DFT results

r²SCAN molecular dynamics gives the recoil ejection of OH from the surface of hydroxylated monoclinic ZrO2(-111), with 4.5 bridging OH per nm² (COM kick to OH along the outward normal, E_recoil = 6.595 eV, 2 O-Zr bonds to slab, group's O at depth 0.39 Å from topmost atom, A_cell = 1.33 nm², T = 0 K, one run) (remark: the fragment may still share charge with the slab where its flight was stopped) a magnetic moment within the OH's atomic spheres (at 6.37 fs) of 0.00 μB, a magnetic moment within the OH's atomic spheres (at 13.41 fs) of 0.00 μB, a magnetic moment within the OH's atomic spheres (at 20.04 fs) of 0.00 μB, a magnetic moment within the OH's atomic spheres (at 28.89 fs) of 0.00 μB, a magnetic moment within the OH's atomic spheres (at 39.39 fs) of 0.00 μB and a magnetic moment within the OH's atomic spheres (at 49.89 fs) of 0.00 μB.